Simulation summary

crystal & space group & functional & remark & result \\
\hline
rhombohedral LuCrSeS & R3m, rhombohedral & r2SCAN & - & density 5.19 g/cc; cohesive energy (E$_{coh}$) 4.60 eV atom⁻¹ \\
CsKMo2S6 & P1 & r2SCAN & - & volume 28.5 Å³ per atom \\
tetragonal MoI$_{4}$F$_{2}$ & I4/mmm, tetragonal & rev-vdW-DF2 & - & ΔE$_{f}$ -0.86 eV atom⁻¹ \\
Sr2CdAs2 & Pmmn & HSE06 & - & calculated band gap 1.10 eV \\
SrTa2S4 & Imm2 & r2SCAN & - & total magnetic moment per atom 0.00 μB/atom \\
rhombohedral K$_{4}$Te$_{3}$ & R$\bar{3}$m, rhombohedral & r²SCAN+rVV10 & without LO-TO splitting & highest Γ-point phonon frequency 131 1/cm \\
monoclinic CsLa$_{3}$O$_{2}$N$_{2}$ & Cm, monoclinic & G0W0@r²SCAN & - & smallest direct quasiparticle gap from G0W0 on top of r2SCAN 1.95 eV; G₀W₀/r²SCAN gap difference E$_{g}$(direct) − E$_{g}$(fundamental) 0.00 eV \\
tetragonal SmVO$_{4}$ & I4$_{1}$/amd, tetragonal & r2SCAN & - & ΔE$_{f}$ -3.29 eV atom⁻¹ \\
NaLaTa2O7 & I-4m2 & r2SCAN & - & piezoelectric d coefficient for hydrostatic loading 0.0 pC/N; largest shear piezoelectric strain constant 5.6 pC/N; highest piezoelectric coupling k² for thickness-shear vibration 0.2 % \\
Tl-2201 (Tl$_{2}$Ba$_{2}$CuO$_{6}$) & I4/mmm, tetragonal & PBEsol & - & total magnetic moment per atom 0.00 μB/atom \\
hexagonal Mg$_{4}$AlB & P6/mmm, hexagonal & PBE & - & density 1.88 g/cc; decomposition energy (negative if stable) 380 meV atom⁻¹; cohesive energy (E$_{coh}$) 2.27 eV atom⁻¹; density of states at the Fermi level 0.43 per eV per atom \\
hexagonal Mn$_{4}$Se$_{3}$S & P$\bar{6}$m2, hexagonal & r²SCAN+rVV10 & - & electron density-of-states effective mass 2.30 m₀; smallest principal value of the conduction-band effective mass tensor 0.61 m₀; effective electron mass m$_{n}$* in the direction of largest mass 3.28 m₀; CB to CB+1 separation ΔE at the CBM k-point 0.22 eV; DOS effective mass m$_{d}$* for holes 0.76 m₀; minimum eigenvalue of the hole effective-mass tensor 0.32 m₀ \\
hexagonal CaBeGa & P$\bar{6}$m2, hexagonal & PBEsol & - & calculated band gap 0.00 eV \\
orthorhombic TaBeB & Pnma, orthorhombic & r2SCAN & - & total magnetic moment per atom 0.00 μB/atom \\
RbTl2BSe3 & P21/c & HSE06 & - & calculated band gap 2.56 eV \\
rhombohedral ZnBeSi$_{2}$O$_{6}$ & R$\bar{3}$, rhombohedral & HSE06 & - & calculated band gap 6.07 eV \\